formula	space group	case	functional	remark	result
Rh adatoms on Rh(111)	-	slab area 1.01 × 10⁻¹⁴ cm² per cell	RPBE//rev-vdW-DF2	not checked against measurements	adsorbate formation energy averaged over the layer, 1.0 nm⁻², taking Rh(s) as the zero of energy for Rh 1.36 eV; adsorbate formation energy averaged over the layer, 15.9 nm⁻², taking Rh(s) as the zero of energy for Rh -0.01 eV
tetragonal (P42/nmc) Hf₀.₅Zr₀.₅O₂:Ba with Ba at a cation-site fraction of 3.12% and compensating V_O at an O-site fraction of 1.56%	-	epitaxially strained to the (111) plane of the polar phase at +1% biaxial strain, in its own lowest-energy orientation, single Zr₁₆Hf₁₅BaO₆₃ SQS	HSE06 on r2SCAN+rVV10 geometries	not checked against measurements; the tetragonal cell is distorted, and is tetragonal only on average	calculated E_g (counting any defect levels) 5.38 eV
gas-phase ligand-exchange reaction SiH₂I₂ + Al(C₂H₅)₃ → SiHI₂CH₂CH₃ + AlH(C₂H₅)₂	-	-	PW6B95-D3(BJ)//ωB97X-D3(BJ)	not checked against measurements	enthalpy of reaction at 298 K -23.5 kJ mol⁻¹
InGaZnO₄ in a low-density amorphous state at 5.24 g/cm³	-	O atom (bonded to 2 In and 1 Ga; 3.05 Å from the defect) at an O vacancy (charge +2; the missing O was bonded to 2 In and 2 Zn; nearest metals Zn at 2.3 Å, In at 2.5 Å, Zn at 3.1 Å, Ga at 3.3 Å and In at 3.3 Å)	r2SCAN	not checked against measurements; a learned potential made the glass; without the cell's charged background, about 0.2 eV higher per unit of positive charge; with the core hole its sign may differ	O 1s binding energy shift without final-state effects, relative to the O average in the defect-free film 0.18 eV; ΔE_B(O 1s, initial state) with respect to the same site in the defect-free cell 0.15 eV
a free-standing (110) film of 16 cation layers cut from monoclinic (P21/c) ZrO2	-	bare	r2SCAN+rVV10	this method missed its lab check	interlayer relaxation between cation layers 7 and 8 relative to the bulk (numbered from the surface, averaged over both faces) -0.3 %; interlayer relaxation between cation layers 8 and 9 relative to the bulk (numbered from the surface, averaged over both faces) 0.2 %
Si₄₂C₁₀O₆₄ model of amorphous silicon oxycarbide containing 9 at.% carbon and no hydrogen	-	reaction Si-C + H2O → Si-OH + H-C of one molecule with one Si-C bond, at one bond of length 1.94 Å chosen for a low saddle-point energy, nearest neighbours 3 O and 1 C for the attacked Si and 4 Si for the leaving C (at 106°, 110° and 114° relative to the bond)	PBE0-D3(BJ) on r2SCAN+rVV10 geometries	barely checked against measurements; the glass is a bond-switching model; probably about 0.2 eV too low, to judge by coupled cluster on molecules	transition-state energy relative to the gas-phase molecule and pristine glass 0.46 eV; E_TS − E(lowest state of the molecule beside the bond) 0.96 eV
4H-SiC	P6₃mc, hexagonal	V_Si-Cl_C complex, 4H polytype, charge +2, spin 3/2, on the hexagonal site of Si and the quasi-cubic site of C, about Cs symmetry, nucleus: Si with 4 C at 1.84 to 1.89 Å, 1.84 Å from the atom with the most spin, mean of 4 alike	r2SCAN on HSE06 geometries	a state with opposed spins is lower; the ground state is unsure; the isotropic part lacks core polarization	²⁹Si Fermi contact term 11.0 MHz; b(²⁹Si) (A∥ = a + 2b) 0.20 MHz
amorphous Si₃N₄ with 4.3 NH₂ and 4.3 NH per 100 Å² of surface	-	reaction [C2H3O2]* + RuCpEt(CO)2 → [C2H3O2]Ru(C5H5)Et(CO)* + CO (RuCpEt(CO)2 = dicarbonyl(cyclopentadienyl)(ethyl)ruthenium) at a full inhibitor layer of acetic acid (bound by AcOH + NH2* → C2H3O2* + NH3; 4.3 per nm²), less one molecule per cell,, 1.16 nm² of surface per supercell	r2SCAN+rVV10	not checked against measurements; an unconfirmed saddle; its edge-sharing tetrahedra may be unusually reactive; one patch of a glass that a learned potential made; the slab has a lower form	energy of the transition state with respect to the separated reactants 1.71 eV; activation barrier relative to the adsorbed state 2.57 eV
amorphous indium gallium oxide with an atomic In:Ga ratio of 1:1	-	O atom (neighbours Ga at 1.83 Å (which has 4 O), Ga at 1.83 Å (4 O), In at 2.11 Å (6 O)), pristine, quenched model 1, 1 eV broadening, energies calibrated against the measured ZnO peak	r2SCAN with half a core hole	such values missed their lab check; a learned potential made the glass	O K-edge absorption threshold (taken at a cross-section of 0.25 Mb) 532.90 eV; O K-edge XAS centroid (528–548 eV) 539.08 eV; position of the only O K-edge absorption peak 535.2 eV
bare amorphous Al2O3	-	surface Al atom (bonded to 3 O, and to S of the adsorbate; level with the adsorbate-free surface's top heavy atom) beside reacted H2S (split into SH (on Al) and H (on O)), coverage 0.90 per nm²	PBEsol ΔSCF on r2SCAN+rVV10 geometries	its lab check passed, but had no case like this; one small patch, and a learned potential made the glass; its calibration, in a metal, may not carry over; other products may be lower	Al 2p3/2 core-electron binding energy (CEBE) from the adsorbate-free substrate's vacuum level on a scale anchored to one measured line 79.42 eV
dissociation of adsorbed SiF₂I₂ into adsorbed SiFI₂ and F on the Ni/Si-terminated NiSi(111) surface	-	-	optB88-vdW//rev-vdW-DF2	not checked against measurements	ΔE of reaction with adsorbates at infinite separation -1.38 eV
sinoite (Si₂N₂O)	-	V_Si-V_O complex, charge -1, spin 1/2, about C1 symmetry, nucleus: N with 2 Si at 1.63 Å, 3.05 Å from the atom with the most spin	r2SCAN on HSE06 geometries	in a test radical the isotropic part was over 25% off the all-electron value	a_iso(¹⁴N) 13.3 MHz; nitrogen-14 anisotropic hyperfine parameter (A∥ − a)/2 2.58 MHz
single Cu adatom at a close-packed step of fcc Co(100)	-	-	transition-state theory on r2SCAN+rVV10 with RPBE's prefactor	this method missed its lab check on barriers	edge-diffusion jump rate per path along the base of the step at 25 °C 7.8e+06 s⁻¹; edge-diffusion jump rate per path along the base of the step at 100 °C 1.1e+08 s⁻¹; edge-diffusion jump rate per path along the base of the step at 250 °C 2.1e+09 s⁻¹; edge-diffusion jump rate per path along the base of the step at 400 °C 1.1e+10 s⁻¹
a free-standing (001) film of 4 cation layers cut from monoclinic (P21/c) Hf0.5Zr0.5O2	-	Hf and Zr in alternate planes, bare	r2SCAN on r2SCAN+rVV10 geometries	not checked against measurements	E_surf (mean of both faces) 1.64 J m⁻²; energy with respect to the bulk monoclinic (P21/c) phase 682.0 meV per cation; total energy of the corresponding bulk phase relative to the bulk m-phase (P21/c) 0.3 meV per cation; unsigned vacuum potential jump ΔV_vac between opposite faces 0.05 eV
Ga₂O₃ with an amorphous structure	-	O atom (bonded to 3 Ga; 3.52 Å from the defect) (the lower in coupling of 2 such) at an O vacancy (charge +2; the missing O was bonded to 3 Ga; nearest metals Ga at 1.9 Å, Ga at 2.0 Å, Ga at 2.1 Å, Ga at 2.7 Å and Ga at 2.9 Å)	r2SCAN	such values missed their lab check; a learned potential made the glass	C_Q (e²qQ/h) of ¹⁷O 4.22 MHz; η (EFG) 0.29
AlN(0001), with three F for every four top Al atoms	-	etch step *AlF + *N + HF(g) + H2O(g) → *AlF-F + *N-H + H2O(g) (HF splitting its H-F bond over AlF and N, with H2O as the proton's relay), 1.00 nm² cell, site where one nitrogen atom initially has bonds of 1.91, 1.93, 1.94 and 1.95 Å to aluminum	r2SCAN+rVV10	other bonds change too; the polar slab has an unscreened field; the saddle covers only a later part of the step; charges from the smooth valence density	Bader charge of the reacting N atom at the transition state -2.29 e; Bader charge of the reacting Al atom at the transition state 2.42 e; Bader charge of the reacting F atom at the transition state -0.82 e; Bader charge of the reacting O atom at the transition state -1.40 e
attack of water that breaks the Ge–Ge bond of the SiGe cluster model GeH(SiH₃)₂-GeH₃ in the aqueous phase	-	direct pathway with no adduct intermediate, in pure water, 3 extra water molecules treated explicitly	ωB97M-V/C-PCM//B3LYP-D4	this method missed its lab check; ωB97M-V's barriers for Ge and SiGe are far above those from measured etch rates	largest free energy barrier at 25 °C measured from the reactants or any preceding minimum 191.4 kJ mol⁻¹; log10 of the per-bond transition state theory rate in s⁻¹ at 25 °C in pure H2O -20.7
diamond-cubic Ge	-	point defect Te_Ge, +2 charge state, 1 × 10²⁰ defects per cm³, excluding phonon scattering by free carriers	HSE06 (partly with r2SCAN force constants) + T-matrix and Boltzmann transport	the same calculation in r2SCAN missed its lab check on dopants that give free carriers; from a small supercell, whose images affect the defect strongly	lattice thermal conductivity at room temperature with defect scattering from the mass difference only 56.1 W/(m·K); κ_L (300 K, defect IFC perturbation only) 55.3 W/(m·K)
palladium silicide (Pd₂Si)	P6̄2m, hexagonal	Pd-rich by 0.2 at.%	PBEsol + transition-state theory with r2SCAN vibrations	the same calculation in r2SCAN missed its lab check on diffusion in compounds; the vibrations may not be converged with the k-points; a lower path may exist; may not be converged with the cell's size; the crystal distorts easily, so it may depend on the cell; may be far off, as the crystal is nearly unstable	log10 of the mass-transport (not tracer) diffusion coefficient of whole formula units in cm²/s at 100 °C in the basal plane -37.3; log10 of the mass-transport (not tracer) diffusion coefficient of whole formula units in cm²/s at 300 °C in the basal plane -26.0; log10 of the mass-transport (not tracer) diffusion coefficient of whole formula units in cm²/s at 400 °C in the basal plane -22.8
a-In–Ga–Zn–O with cation ratio In:Ga:Zn = 1:1:4	-	Zn atom (bonded to 4 O at 1.89 to 2.13 Å), pristine, quenched model 1	LAK on r2SCAN geometries	such values missed their lab check; a learned potential made the glass; the sign means little, as η is near 1	nuclear quadrupole coupling constant C_Q of ⁶⁷Zn -24.1 MHz
an isolated pair of neutral N and Ga atoms	-	lowest electronic state found, head-on collision, by centre-of-mass energy	scalar-relativistic ωB97M-V	not checked against measurements	distance of closest approach at 1 eV 1.429 angstrom; distance of closest approach at 3 eV 1.343 angstrom; distance of closest approach at 10 eV 1.186 angstrom; distance of closest approach at 30 eV 0.997 angstrom; distance of closest approach at 100 eV 0.759 angstrom; distance of closest approach at 300 eV 0.558 angstrom
α-As₂Se₃	-	point defect Wᵢ	HSE06	a lower state may be missing; a further charge may be stable; this method missed its lab check	highest thermodynamically stable charge state 3 e; lower end of the stable charge-state range -2 e
a-In–Ga–Zn–O with cation ratio In:Ga:Zn = 2:1:1	-	In atom (bonded to 5 O; to 4 O without the defect; 3.26 Å from the defect) at an O vacancy holding one H (charge -1; as H on metal; the missing O was bonded to 3 In and 1 Zn; nearest metals In at 2.0 Å, In at 2.1 Å, Zn at 2.3 Å, In at 2.5 Å and Zn at 3.3 Å)	HSE06 on r2SCAN geometries	such values missed their lab check, which had only other elements; a learned potential made the glass; it may ionize in a larger cell; metals trap two of the electrons, and in HSE06 such forms are almost never as stable as charge +1; includes a lasting rearrangement of the glass	C_Q (e²qQ/h) of ¹¹⁵In -177 MHz
capture of a free electron by vapor-phase InH₃(CO) with dissociation to InH₃⁻ + CO	-	-	B2GP-PLYP-D3(BJ)//ωB97X-D3(BJ)	not checked against measurements	thermochemical threshold E_th(0 K) -0.22 eV